DFT results

| Compound | Symmetry | Case | Method | Remark | Ionization potential (IP) [eV] |
|---|---|---|---|---|---|
| orthorhombic indium aluminum nitride InAlN₂(010) slab | Pmc2₁ | 17.4 Å film | HSE06@PBE | - | 5.95 |
| monoclinic gallium aluminum nitride Ga₃AlN₄(010) slab | C2/m | 7.5 Å film | HSE06 hybrid DFT | doubtful: the step to a band edge, which was taken from another method's bands, may not hold here | 5.16 |
| GeSnO4 | P21/c | (001) surface, 5.1 Å film | revPBE | - | 7.05 |
| InGaSbAs | R3m | (11-20) surface, 8.6 Å film | DFT (PBEsol) | - | 4.76 |
| rhombohedral Ga₂SeS | R3m | isolated sheet, 1 layer | DFT (PBE) | doubtful | 5.68 |
| orthorhombic Si₂CGe(100) slab | Pmn2₁ | 3.4 Å film | DFT (PBE) | - | 4.85 |
| gallium phosphide GaP | - | (110)-oriented film, about 12 Å thick, with As for the outermost P | PW91 | - | 4.97 |
| 3R-MoSSe | R3m | isolated sheet, 3 layers | HSE06@PBE | doubtful | 5.93 |
| PbSn3O8 | Cmmm | (100) surface, 6.8 Å film | PBE+D3 | - | 7.52 |
| InGaNSb | R3m | (11-20) surface, 7.7 Å film | r2SCAN meta-GGA | - | 4.66 |
| rhombohedral Sn₃SSe₅ | R3 | isolated sheet, 1 layer | r2SCAN meta-GGA | doubtful | 6.34 |
| alpha-Sn(110) slab | - | 7.0 Å film, hydrogen-capped | r2SCAN+rVV10 | - | 4.84 |
| rutile GeO₂(101) slab | P4₂/mnm | 9.7 Å film | DFT (PBEsol) | - | 7.42 |
| SnSSe | P63mc | sheet, 1 layer | MS2 | doubtful | 6.58 |
| Sn₄S₅Se₃ | - | isolated sheet | WC | doubtful | 6.13 |
| trigonal InBNP(11-20) slab | P3m1 | 10.1 Å film | PW91 | - | 4.58 |